Calculated properties

r²SCAN+rVV10 predicts that the reaction Hf* + F* + Al(CH3)3(g) → Hf(CH3)* + AlF(CH3)2(g) at a top Hf atom (originally bonded to 6 F) on non-crystalline HfF4 (surface area of 1.39 nm² per cell) (remark: not checked against measurements; one site of one small amorphous model) has a reaction energy ΔE for taking up the ligand of 0.20 eV.
r²SCAN+rVV10 gives the reaction InCl2* + F* + SiCl4(g) → InCl3* + SiFCl3(g) at a top In atom (originally bonded to 3 O and 3 F) on F-covered bixbyite In2O3(111) with 3.4 F atoms per nm² (surface area of 1.78 nm² per cell) (remark: not checked against measurements; a state may be metastable) a reaction energy ΔE for taking up the ligand of -0.82 eV.
rev-vdW-DF2//r²SCAN+rVV10 predicts that the reaction Al* + F* + SiI4(g) → AlI* + SiFI3(g) at the added Al atom (originally bonded to 5 F) on α-AlF3(01-12) with one added AlF3 unit (1.92 nm² cell) (remark: not checked against measurements) has a reaction energy ΔE for taking up the ligand of -0.01 eV.
ωB97M-V//r²SCAN+rVV10 predicts that the reaction Si* + F* + HBr(g) → SiBr* + HF(g) at a top Si atom (originally bonded to 3 O and 1 F) on α-cristobalite SiO2(101) with an F coverage of 4.9 nm⁻² (surface area of 1.63 nm² per cell) (remark: not checked against measurements) has a reaction energy ΔE for taking up the ligand of 0.57 eV.
r²SCAN+rVV10 gives the reaction Zn(acac)* + Hacac(g) → Zn(acac)2* + H* (on O) at a top Zn atom (originally bonded to 3 O) on clean (10-10) facet of wurtzite-structure ZnO (surface area of 1.34 nm² per cell) (remark: not checked against measurements; a state may be metastable; crowded by its periodic images) a reaction energy ΔE for taking up the ligand of -1.70 eV.
rev-vdW-DF2//r²SCAN+rVV10 predicts that the reaction Ga(acnac)2* + Hacnac(g) → Ga(acnac)3* + H* (on O) (acnac = 4-iminopent-2-en-2-olate) at a top Ga atom (originally bonded to 3 O) on β-Ga2O3 (010), clean surface (surface area of 1.37 nm² per cell) (remark: not checked against measurements; a state may be metastable; crowded by its periodic images; the surface is metastable, as it has a lower form) has a reaction energy ΔE for taking up the ligand of -0.81 eV.
RPBE//r²SCAN+rVV10 gives the reaction Hf(CH3)* + F* + CH4(g) → Hf(CH3)2* + HF(g) at a top Hf atom (originally bonded to 6 F) on non-crystalline HfOF2 (surface area of 1.39 nm² per cell) (remark: not checked against measurements; one site of one small amorphous model) a reaction energy ΔE for taking up the ligand of 3.38 eV.
RPBE//r²SCAN+rVV10 gives the reaction Zr* + F* + SiCl4(g) → ZrCl* + SiFCl3(g) at a top Zr atom (originally bonded to 6 F) on non-crystalline ZrF4 (surface area of 1.39 nm² per cell) (remark: not checked against measurements; one site of one small amorphous model) a reaction energy ΔE for taking up the ligand of -0.12 eV.